First-principles data

According to r2SCAN+rVV10, a single Co adatom on 1 ML pseudomorphic Pd/Mo(110) (remark: the added element's arrangement is assumed) has a distance to the nearest Pd atom (at the easiest hop's saddle) of 2.44 Å, a height above the clean surface's outermost atom (at the easiest hop's saddle) of 1.97 Å, a Bader charge (at the easiest hop's saddle) of 0.25 e and a magnitude of its Hirshfeld spin moment (at the easiest hop's saddle) of 2.33 μB.
According to r2SCAN+rVV10, a single Ru adatom on 1 ML pseudomorphic Pd/W(110) (remark: the added element's arrangement is assumed) has a distance to the nearest Pd atom (at its lowest site) of 2.54 Å, a height above the clean surface's outermost atom (at its lowest site) of 1.83 Å, a Bader charge (at its lowest site) of 0.16 e and a magnitude of its Hirshfeld spin moment (at its lowest site) of 2.75 μB.